Calculated properties

crystal & system & functional & remark & result \\
\hline
amorphous In-Ga-Zn-O (In:Ga:Zn = 5:1:6) & O atom (bonded to 3 In; 3.25 Å from the defect) at interstitial H (charge -1; as H on metal; nearest metals Zn at 1.7 Å, Zn at 1.7 Å, Ga at 2.8 Å, Zn at 3.0 Å and In at 3.1 Å) & DFT (r2SCAN) & such values missed their lab check; a learned potential made the glass; usually not the lowest form at this charge & nuclear quadrupole coupling constant C_Q of ¹⁷O 5.11 MHz; EFG tensor asymmetry 0.38 \\
InGaZnO$_4$ in a low-density amorphous state at 5.24 g/cm³ & O atom (bonded to 1 Ga and 3 Zn; 3.36 Å from the defect) at an O vacancy (charge 0; the missing O was bonded to 1 In, 1 Ga and 1 Zn; nearest metals Zn at 1.7 Å, In at 1.7 Å, Ga at 2.8 Å, In at 3.1 Å and Ga at 3.3 Å) & HSE06 on r2SCAN geometries & such values missed their lab check; a learned potential made the glass & nuclear quadrupole coupling constant C_Q of ¹⁷O 1.02 MHz \\
amorphous In-Ga oxide (In:Ga = 1:1) & O atom (bonded to 2 In and 1 Ga; 2.91 Å from the defect) at an O vacancy (charge +2; the missing O was bonded to 3 In and 1 Ga; nearest metals Ga at 2.0 Å, In at 2.3 Å, In at 2.5 Å, In at 2.7 Å and In at 3.3 Å) & HSE06 on r2SCAN geometries & such values missed their lab check; a learned potential made the glass & nuclear quadrupole coupling constant C_Q of ¹⁷O 5.44 MHz \\
amorphous In-Ga oxide (In:Ga = 3:1) & O atom (bonded to 2 In and 2 Ga; 3.31 Å from the defect) at interstitial H (charge -1; as H on metal; nearest metals In at 1.8 Å, In at 2.0 Å, Ga at 3.3 Å, Ga at 3.4 Å and Ga at 3.5 Å) & HSE06 on r2SCAN geometries & such values missed their lab check; a learned potential made the glass; usually not the lowest form at this charge; includes a lasting rearrangement of the glass & nuclear quadrupole coupling constant C_Q of ¹⁷O 3.53 MHz \\
amorphous In-Ga-Zn-O (In:Ga:Zn = 1:3:2) & O atom (bonded to 1 In and 2 Ga at 1.85 to 2.22 Å), quenched structure 7, no defects & HSE06 on r2SCAN geometries & such values missed their lab check; a learned potential made the glass & nuclear quadrupole coupling constant C_Q of ¹⁷O 3.21 MHz \\
amorphous In-Ga-Zn-O (In:Ga:Zn = 3:1:1) & O atom (bonded to 3 In; 2.51 Å from the defect) at interstitial H (charge +1; as a hydroxyl; nearest metals In at 2.6 Å, In at 2.7 Å, Zn at 2.9 Å, In at 2.9 Å and In at 3.1 Å) & DFT (r2SCAN) & such values missed their lab check; a learned potential made the glass & nuclear quadrupole coupling constant C_Q of ¹⁷O 4.68 MHz; EFG tensor asymmetry 0.20 \\
amorphous In-Ga-Zn-O (In:Ga:Zn = 1:1:4) & O atom (bonded to 1 In and 3 Zn; 3.12 Å from the defect) at interstitial H (charge -1; as a hydroxyl; nearest metals Zn at 2.2 Å, Zn at 2.7 Å, In at 2.7 Å, Zn at 2.7 Å and Zn at 2.8 Å) & LAK on r2SCAN geometries & such values missed their lab check; a learned potential made the glass; it may ionize in a larger cell; metals trap two of the electrons, and in HSE06 such forms are almost never as stable as charge +1 & nuclear quadrupole coupling constant C_Q of ¹⁷O 3.17 MHz \\